First-principles data

Cu₂HgSnSTe₃ (Cm) was studied in optB88-vdW (remark: doubtful: it includes the strain energy of another functional's geometry), where its formation energy equals -0.2 eV/atom.
Within HSE06, AgCuF₆ (P312) (+3.6% shear strain between [11-20] and [1-100]) (remark: without LO-TO splitting) is found to have a highest zone-center phonon frequency of 528 cm-1.
Within r2SCAN+D4, BeHgZnS3 (Imm2) (+0.75% biaxial strain in the (100) plane) is found to have a theoretical smallest direct gap of 1.659 eV.
Within PBEsol, Ta₂NbRu (P4/mmm) (remark: without LO-TO splitting) is found to have a highest zone-center phonon frequency of 254 cm-1.
V3Mo2 (R-3m) was studied in PBEsol, where its density of states within about 0.2 eV of the Fermi level equals 0.858 states/eV per atom, its shear modulus (Hill average) equals 76.08 GPa, its Young's modulus (Hill average) equals 205.6 GPa, its elastic constant C11 equals 330.4 GPa, its elastic constant C12 equals 175.9 GPa and its elastic constant C13 equals 193.4 GPa.
Within rVV10, Ca₂CdI₆ (P3̄1m) is found to have a shear modulus (Hill average) of 8.17 GPa, a Young's modulus (Hill average) of 21.15 GPa, an elastic constant C11 of 34.41 GPa, an elastic constant C12 of 11.71 GPa, an elastic constant C13 of 10.12 GPa and an elastic constant C33 of 23.88 GPa.
Ga₂Hf₂O₇ (C2/m) was studied in DD-r2SCANH, where its theoretical smallest direct gap equals 5.611 eV.
MgHfPtZn (F4̄3m) was studied in optPBE-vdW, where its volume equals 17 Å³/atom.
TaVMoCu (F-43m) was studied in SCAN, where its formation energy equals 0.1 eV/atom.
Within r2SCAN-L, AgInSb (Ima2) is found to have a theoretical band gap of 0.0 eV.
Ga3Al3As4Sb2 (Cm) was studied in r2SCAN, where its mean electron effective mass equals 0.08 m_e.
W2Cr3Fe (Amm2) (on the lattice of W2Cr3Mo) was studied in PBEsol, where its net magnetic moment equals 0.4 μB/atom.
SrMg₂Ti₂O₇ (Imm2) (at 12 GPa) was studied in evGW0@PBEsol, where its theoretical smallest direct gap equals 5.050 eV.
Within LDA, 3R-WS₂ (R3m) (-1.2% uniaxial strain along [1-100]) is found to have an energy relative to the unstrained cell of 1.926 meV/atom and a uniaxial stress, positive in tension of -3.071 GPa.
Within PBEsol, AuInAt₄ (I4̄) is found to have an elastic constant C13 of 8.70 GPa, an elastic constant C33 of 16.70 GPa, an elastic constant C44 of 8.16 GPa, a Poisson's ratio (Hill average) of 0.268, a longitudinal speed of sound in a polycrystal of 1.509 km/s and a transverse speed of sound in a polycrystal of 0.850 km/s.
Within LDA, TiZrSnS₂Se₄ (Cm) is found to have a volume of 22 Å³/atom.
Within HSE06, BaCu₂SiS₄ (I4̄2m) is found to have a theoretical smallest direct gap of 2.476 eV.
LuO₃ (Cmcm) was studied in r2SCAN, where its lattice constant a equals 3.858 Å, its lattice constant b equals 12.98 Å, its lattice constant c equals 3.591 Å, its density equals 8.237 g/cm³, its mean distance to the nearest neighbour equals 1.748 Å and its shortest distance from Lu to its first shell of neighbours equals 2.171 Å.
Within r2SCAN+D3(BJ), HfSn2Se6 (R-3) (+3.6% uniaxial strain along [11-20]) is found to have a lowest optical phonon at the zone centre (negative if imaginary) of 26.47 cm⁻¹.
Within TM, Ca₂VO₄ (I4/mmm) is found to have a density of states within about 0.2 eV of the Fermi level of 0.313 states/eV per atom, a spin polarisation near the Fermi level of 86.84 % and a largest spin moment on one atom of 0.846 μB.
MgBeZn₂Se₄ (P3m1) was studied in r2SCAN+D3(BJ)-ATM, where its theoretical band gap equals 2.5 eV.
Ba₂Au₃Pb (Pmm2) was studied in PBEsol, where its volume equals 29 Å³/atom.
Within HSE06, Ti₃WN₂ (Imma) is found to have a lowest optical phonon at the zone centre (negative if imaginary) of -53.43 cm⁻¹.
Within optB88-vdW, SrMgCu₂ (R3m) is found to have a theoretical band gap of 0.0 eV.